* monoclinic Co1 O8 W2 Y1 in #3: r2SCAN+U conduction-band effective mass at 22° from [101] 4.5 mₑ, electron effective mass along [010] 9.7 mₑ, conduction-band effective mass at 14° from [10−1] 11 mₑ